With r2SCAN, we obtain for monoclinic La₂Rh₂In₃ (space group No. 12) a D(E) averaged from about 0.2 eV below to about 0.2 eV above E_F of 0.620 states/eV per atom.

Calculations on a (100) film of VGeSb (roughly 7 angstroms thick, using the ordered phase's crystallographic axes) with PBEsol+DMFT yield a largest long-lived d-shell local moment in the paramagnetic state of 1.884 μB and an instantaneous d-shell moment (maximum over sites) of 2.573 μB.

Calculations on monoclinic MgTi₅N₆ (space group No. 12) with r2SCAN yield a unit cell dimension a of 5.189 Å, a unit-cell parameter b of 8.978 Å and a length of lattice vector c of 5.191 Å.

Calculations on trigonal Sc₃Sb₂S (space group No. 164) with HSEsol+SOC yield a computed bandgap of 0.00 eV.

With r2SCAN, we obtain for a rhombohedral Ru₂PtAg(112̄0) slab (space group No. 160) (6.8 Å thick film) a D(E) averaged from about 0.2 eV below to about 0.2 eV above E_F of 1.113 states/eV per atom.

Calculations on orthorhombic Ti₂V₂ZnAlC₂ (space group No. 44) with r2SCAN yield a D(E) averaged from about 0.4 eV below to about 0.4 eV above E_F of 0.481 states/eV per atom and a mixing enthalpy with respect to P6̄m2 V₄ZnAlC₂ and P6̄m2 Ti₄ZnAlC₂ of 0.610 meV atom⁻¹.

Calculations on indium-site vanadium in hexagonal Ni₃In (space group No. 194) (1 of 6 replaced) with r2SCAN yield a spin polarization P close to the Fermi level of -27.04 %, a total spin magnetic moment of the cell of 2.285 μB and a largest on-site spin moment of 0.419 μB.

Calculations on oxygen-site chlorine (ClO) (4-fold site) in trigonal BaTiAs₂O₈ (space group No. 147) (1 of 24 replaced) with PBEsol+SOC yield a total spin magnetic moment of the cell of 1 μB, a largest on-site spin moment of 0.216 μB and a maximum on-site orbital magnetic moment (absolute value) of 0.001 μB.

Calculations on a neutral P vacancy in Ga4PAs2Sb (space group Amm2) (32-atom cell, from the pure elements) with PBEsol yield a defect formation enthalpy ΔH_f of 3.28 eV.

Calculations on mercury-site indium (InHg) in rhombohedral MnHgTe₂ (space group No. 166) (1 of 7 replaced) with LDA (remark: doubtful: it includes the strain energy of another functional's geometry) yield a substitution energy E_sub of -0.29 eV.

Calculations on a trigonal Co₂Ni₃Cu(0001) slab (space group No. 164) (18.2 Å thick film) with SOGGA (remark: doubtful: it includes the strain energy of another functional's geometry) yield a surface energy of 2.23 J m-2.

With BEEF-vdW, we obtain for silicon-site germanium (GeSi) (9-fold site) in hexagonal BaRh₆Si₄ (space group No. 187) (1 of 12 replaced) a D(E) averaged from about 0.4 eV below to about 0.4 eV above E_F of 0.375 states/eV per atom.

With rVV10, we obtain for monoclinic TaW₃Se₅Te₃ (space group No. 6) a D(E) averaged from about 0.4 eV below to about 0.4 eV above E_F of 0.339 states/eV per atom.

With r2SCAN+SOC, we obtain for monoclinic Ga₂S₃ a computed largest gap near E_F of 2.298 eV and a computed ε(lowest unoccupied) − ε(highest occupied) of 2.298 eV. When it is measured, the band gap is 3.4 eV.

With LDA, we obtain for trigonal GaGeTe₃ (space group No. 162) a C33 of 29.89 GPa, a C44 of 7.53 GPa, a max. Γ phonon freq. (computed cell) of 275.9 1/cm and a VRH Poisson's ratio of 0.281.

Calculations on cubic FrAt (space group No. 221) with PBEsol yield a one-third of the trace of the high-frequency dielectric tensor of 4.061, a static refractive index n(0) averaged over directions of 2.015 and a signed birefringence (n_ε − n_ω) of 0.000.

With HISS, we obtain for monoclinic Sc₂Se₃ (space group No. 11) a computed bandgap of 2.25 eV. Experiment gives Sc2Se3 (Fddd) a band gap of 2.13 eV.

Calculations on orthorhombic Ag₇Al₃ (space group No. 25) with PET-MAD-S 1.6 (machine-learned potential) (remark: without LO-TO splitting) yield a highest-frequency Γ mode without LO–TO splitting of 272 1/cm.

Calculations on orthorhombic Zn₂Cu₃NiSe₈ (space group No. 44) with r2SCAN yield a D(E) averaged from about 0.4 eV below to about 0.4 eV above E_F of 0.734 states/eV per atom and a mixing enthalpy with respect to F4̄3m Zn₅NiSe₈ and F4̄3m Cu₅NiSe₈ of 8.669 meV atom⁻¹.

With SOGGA11, we obtain for neutral aluminum on the arsenic site (AlAs) (site 1 of 3) in monoclinic Ga₄Al₂P₃As₃ (space group No. 6) (24-atom supercell) a computed ε(lowest unoccupied) − ε(highest occupied) of 0.000 eV.

With PBEsol, we obtain for silicon-site cobalt (CoSi) in monoclinic In₂Si₂O₇ (space group No. 12) (1 of 8 replaced) a computed ε(lowest unoccupied) − ε(highest occupied) of 0.591 eV.

Calculations on sulfur-site iodine (IS) (site 3 of 3) in monoclinic MgCd₃S₃Se (space group No. 6) (1 of 12 replaced) with PBEsol yield a substitution energy E_sub of 1.32 eV.

With r2SCAN, we obtain for the (100) surface of In3Al2Sb5 (space group I-4m2) (4.5 Å film) a surface energy of 0.43 J m-2.

Calculations on a monoclinic Ca₃Al₂Ge₄(010) slab (space group No. 12) (4.1 Å thick film) with PBEsol yield a surface energy of 0.98 J m-2.